Simulation summary

## single gas-phase pair of neutral Rh and Re atoms, sign convention: + for a positive Re end, state: lowest found
scalar-relativistic r²SCAN results
dipole moment function μ(R) at R = 0.9 Å: 0.85 D
dipole moment function μ(R) at R = 1 Å: 0.76 D
dipole moment function μ(R) at R = 1.1 Å: 0.27 D
dipole moment function μ(R) at R = 1.2 Å: -0.13 D
dipole moment function μ(R) at R = 1.3 Å: -0.20 D
dipole moment function μ(R) at R = 1.4 Å: -0.06 D

## additional Ru atom in phosphosilicate glass (PSG) containing one P atom for every eight Si atoms, q = 0, mean over supercells
PBEsol on r²SCAN geometries results
remark: not checked against measurements; the glass is a bond-switching model
Em for migration 10 Å away from the lowest-energy site: 2.20 eV

## a-InGaZnO (In:Ga:Zn = 5:1:3) with one O atom replaced by N, site-averaged, EF at the CBM, relative to ½N2 and ½O2
HISS results
remark: a learned potential made the glass; not checked against measurements, and a related check on crystals missed
defect formation energy E^f[X^q] for q = +1: 5.83 eV
defect formation energy E^f[X^q] for q = -1: 4.02 eV

## Ir (Fm-3m, no. 225), substitutional S (S_Ir)
RPBE + defect scattering theory results
specific residual resistivity (dilute limit): 4.90 μΩ cm per at.%

## Ni1 Si1 (Pnma, no. 62), (100) surface, MnP-type structure, axes b < a < c, 15.3 Å slab, relaxed in the 1×1 cell, cut between atomic planes 0.87 Å apart, with Ni outermost on one side and Si on the other, on the side cut with Ni outermost, for the Ni atom 2.37 Å below the outermost atom
r²SCAN results
remark: r2SCAN probably overstates the clean faces' magnetism
outward displacement from the ideal bulk position: 0.03 Å
in-plane shift Δr∥ from the bulk lattice site: 0.02 Å
q_Bader: -0.30 e
shortest Ni-Si interatomic distance: 2.262 Å

## wurtzite Ga0.75Sc0.25N doped with 16.7% Lu on the cation sites, σ = 0, single SQS configuration, Ga28Sc12Lu8N48
LDA results
remark: not checked against measurements
electromechanical coupling coefficient k_t²: 19.7 %

## gaseous BCl2(NEt2), name: dichloro(diethylamino)borane
r²SCAN-D4//ωB97X-D3(BJ) results
remark: not checked against measurements; the ion is at best metastable
vertical photodetachment energy of the anion: 0.74 eV

## diamond cubic Si, Zn-H pair (Zn_Si–H_i), charge 0, spin 1/2, about C1 symmetry, nucleus: H with 1 Si at 1.48 Å and 1 Zn at 1.75 Å, part of the defect, 3.23 Å from the atom with the most spin
DD-PBE0 on HSE06 geometries results
remark: probably depends on the cell's size
isotropic ¹H HFCC a_iso: -0.81 MHz
¹H anisotropic hyperfine constant b (A∥ = a + 2b): -0.92 MHz
spin density integrated over the atom's Voronoi cell: 0.010 electrons

## amorphous-phase Ga2O3, O atom (of a hydroxyl; neighbours Ga at 1.88 Å (which has 4 O), Ga at 1.99 Å (5 O); H at 0.983 Å; 0.98 Å from the defect) at interstitial H (charge +1; as a hydroxyl; nearest metals Ga at 2.4 Å, Ga at 2.5 Å, Ga at 2.7 Å, Ga at 3.1 Å and Ga at 3.3 Å)
LAK with a full core hole on r²SCAN geometries results
remark: such values missed their lab check; a learned potential made the glass; includes a lasting rearrangement of the glass
O K-edge absorption onset shift relative to the same atom without the defect: 1.60 eV
O K-edge XAS centroid shift vs. the same atom in the defect-free structure: 0.83 eV

## unmodified copper (100), ordered monolayer of the alkyne C10H18 (R-C≡CH → RCC* + ½ H2, R = octyl)
BEEF-vdW on rev-vdW-DF2 geometries results
remark: not checked against measurements; a small difference, which magnifies errors
reaction energy per additional molecule as coverage goes from 3.94 to 4.51 nm⁻² (negative if favourable): -0.9 eV
reaction energy per additional molecule as coverage goes from 4.51 to 5.26 nm⁻² (negative if favourable): -1.4 eV

## hydroxylated (0001) surface of α-Al2O3 with a bridging OH density of 15.3 nm⁻², C atom (bonded to H, 2 C and Mg; one of 5 alike) of intact adsorbed MgCp2, areal coverage of 0.73 per square nanometer
r²SCAN on r²SCAN+rVV10 geometries results
remark: partly dissociated, with a bond stretched by over 18%
ground-state partial charge on C from Bader analysis: -0.23 e
Bader charge on core-ionised C, counting the hole's positive charge: -1.31 e
number of electrons gained by the adsorbate on core-hole formation from Bader analysis, which overestimates the charge transfer: 0.09
range of initial-state C 1s core-level shifts among like atoms (max − min): 0.30 eV

## hydroxylated m-HfO2(-111) slab with 2.3 singly coordinated and 2.3 bridge-bonded OH groups per nm² of surface, C atom (in C9H17HfN2O3; bonded to 2 H, N and O) of the adsorbed product of the step O-Hf(C5H5)(NMe2)2* + O3 → O-Hf(C5H5)(NMe2)(NMeCH2-OOOH)* (earlier: HfCp(NMe2)3 binds at O-H and loses NMe2 as HNMe2), areal coverage of 0.76 per square nanometer
PBEsol ΔSCF on r²SCAN+rVV10 geometries results
remark: its lab check passed, but had no case like this; the product may have lower forms
C 1s binding energy (referenced to the vacuum level of the adsorbate-free surface, calibrated to one measured line): 291.95 eV

## amorphous In-Ga oxide (In:Ga = 1:2), In atom (neighbours O at 2.06, 2.10, 2.31 and 2.32 Å; nearest metal Ga at 3.06 Å; 2.08 Å from the defect) at an O vacancy (charge +1; the missing O was bonded to 2 In and 1 Ga; nearest metals Ga at 1.9 Å, In at 2.1 Å, In at 2.4 Å, Ga at 3.0 Å and Ga at 3.4 Å)
r²SCAN results
remark: not checked against measurements; a learned potential made the glass; this method's Ga and In couplings were 30 to 70% too small in two measured radicals; the isotropic part lacks core polarization; this form is never the stable one in HSE06
¹¹⁵In Fermi contact hyperfine coupling: 1949 MHz
principal hyperfine parameter Aii of ¹¹⁵In (smallest in magnitude): 1899 MHz
¹¹⁵In A-tensor principal value (middle by absolute value): 1903 MHz
principal value of A(¹¹⁵In) with the largest magnitude: 2045 MHz

## amorphous Ta2O5 with 4.7 OH per nm², MoO2Cl2 adsorbed, 1.27 nm² cell
transition-state theory on r²SCAN+rVV10 results
remark: not checked against measurements; includes a surface proton's move; one patch of a glass that a learned potential made; the slab has a lower form
Arrhenius desorption activation energy of the intact molecule at 250 °C: 1.69 eV
log10 of the pre-exponential factor for molecular desorption in s⁻¹ at 250 °C: 18.7
log10 k_des (k_des in s⁻¹) for desorption of the intact molecule at 150 °C: -1.5
log10 k_des (k_des in s⁻¹) for desorption of the intact molecule at 250 °C: 2.4
log10 k_des (k_des in s⁻¹) for desorption of the intact molecule at 350 °C: 5.0
log10 k_des (k_des in s⁻¹) for desorption of the intact molecule at 450 °C: 6.8

## P42/nmc-phase ZrO2 whose cation sites are 3.12% Mg and whose O sites are 1.56% vacant, the vacancies compensating the dopant, in-plane lattice fixed to the polar phase's (111) plane at +3% biaxial strain, most stable orientation of this phase, one Zr31MgO63 special quasirandom structure
r²SCAN+rVV10 results
remark: the tetragonal cell is distorted, and is tetragonal only on average
mass density: 5.810 g/cm³
effective frequency of the polar phonons: 252 cm-1

## free-standing (100) film of 8 cation layers cut from body-centred tetragonal (P42/mnm) ZnO, indexed with a = 5.5 Å, b = 5.5 Å, c = 3.3 Å, no adsorbates
one-shot HSE06 on r²SCAN+rVV10 orbitals and geometries results
remark: this method missed its lab check; the k-mesh can miss a band edge
bulk-referenced ionization potential (average of the two surfaces): 7.17 eV